## PdTeSe (P3m1), neutral Pd-on-Se antisite, 27-atom cell
r2SCAN results
density of states within about 0.4 eV of the Fermi level: 0.370 states/eV per atom

## Zn4S3Se (P3m1), (11-20) surface, 5.7 Å film
HSE06@PBE results
electron affinity: 3.0 eV

## MoW3S5Se3 (Cm, monoclinic), Bi at the Se position (Bi_Se) (site 1 of 3), 1 out of 6
HSEsol results
calculated widest gap near the Fermi level: 1.010 eV
calculated gap between filled and empty levels: 0.000 eV

## Mg3SSe2 (10-10) surface (P-3m1, trigonal), d_slab = 9.8 Å
r2SCAN results
mean distance to the nearest neighbour: 2.497 Å
distance between the film's outermost nuclei: 9.059 Å
shortest distance between two atoms: 2.335 Å

## SnTiCaSrO6 (Pmmm, orthorhombic)
WC results
remark: doubtful: it includes the strain energy of another functional's geometry
energy of mixing from Sr2TiSnO6 and Ca2TiSnO6 in the P4/mmm structure: 0.884 meV/atom

## LaYH6O6 (P-6), neutral Li interstitial, 28-atom cell, from the pure elements
r2SCAN results
formation energy: 0.6 eV

## TiGe3Si2N8 (Pm, monoclinic)
PBEsol results
calculated widest gap near the Fermi level: 2.139 eV
calculated gap between filled and empty levels: 2.139 eV

## RbC2N3, (100) film, thickness t ≈ 9 Å
LDA results
ionization potential: 6.5 eV

## Ge3C (11-20) surface (P-6m2, hexagonal), d_slab = 7.3 Å
revPBE results
remark: doubtful: it includes the strain energy of another functional's geometry
surface energy: -0.2 J/m²

## SnSi3Ge4 (P-4m2, tetragonal), neutral Si interstitial (Si_i), supercell size: 32 atoms, reference: pure elements
PBE results
formation energy: 3.2 eV

## gold yttrium sulfide AuYS2 (P3m1, trigonal), (11-20) surface plane, d_slab = 4.4 Å
PBE results
remark: doubtful: the cells may differ in a second way, such as a distortion that only some of them made, so their differences needn't come from the stated change
calculated band gap: 1.6 eV

## cesium scandium thallium chloride Cs2ScTlCl6 (Fm-3m, cubic)
PBE results
remark: doubtful: it includes the strain energy of another functional's geometry
formation energy: -1.9 eV per atom